Computed values

[LAK + Boltzmann transport with a constant mean free path] cubic Laves phase Al2La (Fd-3m, #227), crystal structure from r2SCAN (remark: the same calculation in r2SCAN missed its lab check): apparent carrier concentration from the magnitude of the mean Hall coefficient at 295 K = 1.21 ×10²² cm⁻³, μH/λ at 295 K (mean free path λ in nm) = 3.06 cm² V⁻¹ s⁻¹
[harmonic transition-state theory on r2SCAN+rVV10//rev-vdW-DF2] the reaction Al(C2H5)(Cp)* → Al(C2H5)* + (Cp)* on Al-terminated θ-CuAl2(001) (remark: the same calculation in rev-vdW-DF2 missed its lab check on barriers; the saddle has no imaginary mode on a rigid slab): log10 kb (s⁻¹ per site, unit coverages) at 300 °C = 8.8